Calculated properties

r2SCAN+rVV10 predicts that single palladium atom on free-standing graphene with a divacancy whose 4 rim carbons each carry one H (landing site, 74 atoms in the sheet supercell) has a work function on the adatom side of the sheet of 3.91 eV.
PBEsol on rescaled r2SCAN geometries predicts that a free-standing (111) slab, 1.09 nm thick, of ruthenium monosilicide (Pm-3m, no. 221) (13 atomic layers, symmetric Si termination) (remark: this method missed its lab check on elements' work functions) has a workfunction ϕ of 5.13 eV.
r2SCAN+rVV10 gives a full inhibitor layer of butanethiol (bound by BuSH → C4H9S* + ½ H2) on (2×1)-O/Mo(110) with 1/2 ML of O at 3-fold sites (inhibitor coverage 5.0 nm⁻² (molecules), 1.82 nm² cell) an electronic work function (eWF) of 3.28 eV.
rev-vdW-DF2 gives SiH adlayer on the Ni-terminated δ-Ni<sub>2</sub>Si(100) surface (lattice parameters b < a < c) (slab cell with a surface area of 1.05 nm²) (remark: lies above a mixture of thinner and denser layers in rev-vdW-DF2) a work function at an adsorbate density of 3.8 nm⁻² of 4.86 eV, an average Bader charge per adsorbate at a coverage of 3.8 nm⁻² of 0.26 e, a work function at an adsorbate density of 5.7 nm⁻² of 4.68 eV and an average Bader charge per adsorbate at a coverage of 5.7 nm⁻² of 0.25 e.
rev-vdW-DF2 gives an adlayer of atomic P on Al/Co-terminated CoAl(110) (0.91 nm² cell) a work function at an adsorbate density of 1.1 nm⁻² of 5.09 eV, an average Bader charge per adsorbate at a coverage of 1.1 nm⁻² of -0.64 e, a work function at an adsorbate density of 4.4 nm⁻² of 5.32 eV, an average Bader charge per adsorbate at a coverage of 4.4 nm⁻² of -0.67 e, a work function at an adsorbate density of 5.5 nm⁻² of 5.44 eV and an average Bader charge per adsorbate at a coverage of 5.5 nm⁻² of -0.63 e.
r2SCAN+rVV10 gives pseudomorphic tungsten on platinum (111) (2 atomic layers) (remark: the slab's magnetism may be an artefact) a vacuum level relative to the Fermi level of 5.34 eV, a nearest-neighbour distance between first-layer atoms and substrate Pt atoms of 2.70 Å, a q<sub>Bader</sub> per atom (first layer) of 0.45 e, a magnitude of the Hirshfeld spin moment per top-layer atom of 0.00 Bohr magnetons and a surface-layer d-band centre with respect to the Fermi level of 0.22 eV.
rev-vdW-DF2 gives phosphorus adatom layer on the CoSi<sub>2</sub>(110) surface exposing both cobalt and silicon (slab cell with a surface area of 1.21 nm²) (remark: lies above a mixture of thinner and denser layers in rev-vdW-DF2) a work function at an adsorbate density of 7.4 nm⁻² of 5.33 eV and an average Bader charge per adsorbate at a coverage of 7.4 nm⁻² of -0.45 e.
r2SCAN+rVV10 gives pseudomorphic Pd on clean TiC(100) (3 atomic layers) a vacuum level relative to the Fermi level of 4.83 eV, a nearest-neighbour distance between first-layer atoms and substrate C atoms of 2.00 Å, a q<sub>Bader</sub> per atom (first layer) of -0.12 e, a magnitude of the Hirshfeld spin moment per top-layer atom of 0.27 Bohr magnetons and a surface-layer d-band centre with respect to the Fermi level of -1.59 eV.
rev-vdW-DF2 predicts that an adlayer of NiCp on Ni/Si-terminated NiSi(111) (slab cell with a surface area of 1.54 nm²) has a work function at an adsorbate density of 0.6 nm⁻² of 4.48 eV, an average Bader charge per adsorbate at a coverage of 0.6 nm⁻² of -0.24 e, a work function at an adsorbate density of 1.3 nm⁻² of 4.22 eV, an average Bader charge per adsorbate at a coverage of 1.3 nm⁻² of -0.27 e, a work function at an adsorbate density of 1.9 nm⁻² of 4.12 eV and an average Bader charge per adsorbate at a coverage of 1.9 nm⁻² of -0.30 e.
rev-vdW-DF2 predicts that an adlayer of Cp on Ir(211) (1.82 nm² cell) has a work function at an adsorbate density of 0.5 nm⁻² of 5.01 eV, an average Bader charge per adsorbate at a coverage of 0.5 nm⁻² of -0.11 e, a work function at an adsorbate density of 1.1 nm⁻² of 4.58 eV, an average Bader charge per adsorbate at a coverage of 1.1 nm⁻² of -0.14 e, a work function at an adsorbate density of 1.6 nm⁻² of 4.24 eV and an average Bader charge per adsorbate at a coverage of 1.6 nm⁻² of -0.16 e.
PBEsol on rescaled r2SCAN geometries gives a free-standing (010) slab, 0.62 nm thick, of titanium disilicide (Fddd, no. 70) (a < b < c, 9 atomic layers thick, both surfaces Si-terminated and cut 0.72 Å above the next Ti layer, ordered Cl adlayer of 4.9 atoms/nm² on the top surface) (remark: this method missed its lab check on elements' work functions) an average work function of the top and bottom surfaces of 4.83 eV.
r2SCAN+rVV10 gives O-covered Ru(10-10) at a coverage of 1.1 O atoms/nm², starting from the clean surface (0.92 nm² slab cell) (remark: its electronic state is in doubt; r2SCAN+rVV10's magnetism here may be an artefact; this method missed its lab check on level shifts) a vacuum level relative to the Fermi level of 4.99 eV and a change in work function from the unmodified surface of 0.13 eV.
r2SCAN+rVV10 gives one ruthenium atom on an unsupported 1T-phase TiS<sub>2</sub> monolayer with one sulfur vacancy on the upper side (adsorbed from above, 47-atom sheet supercell) a work function on the adatom side of the sheet of 5.58 eV.
rev-vdW-DF2 gives an adlayer of CH3O on Al-terminated Al3Ti(110) (1.4 nm² cell) (remark: the surface itself rearranges) a work function at an adsorbate density of 8.6 nm⁻² of 2.21 eV, an average Bader charge per adsorbate at a coverage of 8.6 nm⁻² of -0.95 e, a work function at an adsorbate density of 10.0 nm⁻² of 2.08 eV and an average Bader charge per adsorbate at a coverage of 10.0 nm⁻² of -0.94 e.
RPBE//r2SCAN+rVV10 predicts that F-covered Al(110) at a coverage of 6.7 F atoms/nm², starting from the clean surface (0.90 nm² slab cell) (remark: a rebuilt layer, which a real surface needn't reach; r2SCAN+rVV10 missed its lab check on level shifts) has a vacuum level relative to the Fermi level of 4.95 eV and a change in work function from the unmodified surface of 0.92 eV.
r2SCAN meta-GGA predicts that a free-standing wire, 1.06 nm across and running along [100], of tungsten disilicide (I4/mmm, no. 139) (modeled as a periodic W<sub>7</sub>Si<sub>14</sub> cell of 21 atoms) (remark: this method missed its lab check on elements' work functions; magnetic here, unlike the bulk, perhaps spuriously) has a workfunction ϕ of 4.77 eV.
rev-vdW-DF2 predicts that adsorbed layer of F atoms on Cu(111) (slab cell with a surface area of 0.9 nm²) has a work function at an adsorbate density of 15.5 nm⁻² of 8.75 eV, an average Bader charge per adsorbate at a coverage of 15.5 nm⁻² of -0.60 e, a work function at an adsorbate density of 17.7 nm⁻² of 9.17 eV and an average Bader charge per adsorbate at a coverage of 17.7 nm⁻² of -0.59 e.
r2SCAN+rVV10 gives pseudomorphic aluminum on rhodium (111) (3 atomic layers) (remark: the slab's magnetism may be an artefact) a vacuum level relative to the Fermi level of 4.05 eV, a nearest-neighbour distance between first-layer atoms and substrate Rh atoms of 2.51 Å and a magnitude of the Hirshfeld spin moment per top-layer atom of 0.00 Bohr magnetons.
r2SCAN+rVV10 gives pseudomorphic Ta on Re(0001) (3 monolayers) a vacuum level relative to the Fermi level of 5.42 eV, a nearest-neighbour distance between first-layer atoms and substrate Re atoms of 2.78 Å, a q<sub>Bader</sub> per atom (first layer) of 0.27 e, a magnitude of the Hirshfeld spin moment per top-layer atom of 0.00 Bohr magnetons and a surface-layer d-band centre with respect to the Fermi level of 1.08 eV.
rev-vdW-DF2 predicts that adsorbed layer of N atoms on Pt(111) (slab cell with a surface area of 1.29 nm²) has a work function at an adsorbate density of 5.4 nm⁻² of 6.13 eV, an average Bader charge per adsorbate at a coverage of 5.4 nm⁻² of -0.59 e, a work function at an adsorbate density of 7.0 nm⁻² of 6.27 eV, an average Bader charge per adsorbate at a coverage of 7.0 nm⁻² of -0.57 e, a work function at an adsorbate density of 9.3 nm⁻² of 6.49 eV and an average Bader charge per adsorbate at a coverage of 9.3 nm⁻² of -0.56 e.
rev-vdW-DF2 gives an adlayer of Me-amd on Co(0001) (0.85 nm² cell, Me-amd: N,N'-dimethylacetamidinate) (remark: a forced packing, past saturation) a work function at an adsorbate density of 4.7 nm⁻² of 2.24 eV and an average Bader charge per adsorbate at a coverage of 4.7 nm⁻² of -0.58 e.
r2SCAN+rVV10 gives pseudomorphic Rh on bare MgO(100) (1 monolayer) a vacuum level relative to the Fermi level of 4.81 eV, a nearest-neighbour distance between first-layer atoms and substrate O atoms of 2.24 Å, a q<sub>Bader</sub> per atom (first layer) of -0.13 e, a magnitude of the Hirshfeld spin moment per top-layer atom of 1.42 Bohr magnetons and a surface-layer d-band centre with respect to the Fermi level of -1.13 eV.
r2SCAN+rVV10 predicts that a full inhibitor layer of ethanethiol (bound by EtSH → C2H5S* + ½ H2) on bare TiN(100) (1.78 nm² cell, 5.0 molecules per nm²) has an electronic work function (eWF) of 4.13 eV.
r2SCAN+rVV10 gives pseudomorphic rhodium on gold (100) (1-ML overlayer) a vacuum level relative to the Fermi level of 5.17 eV, a nearest-neighbour distance between first-layer atoms and substrate Au atoms of 2.76 Å, a q<sub>Bader</sub> per atom (first layer) of 0.08 e, a magnitude of the Hirshfeld spin moment per top-layer atom of 1.24 Bohr magnetons and a surface-layer d-band centre with respect to the Fermi level of -1.41 eV.